Computed values

NaLiH₄O₂BrI (No. 6); r²SCAN; mean distance from Li to its 2 nearest neighbours: 1.994 Å; mean distance from Na to its 2 nearest neighbours: 2.413 Å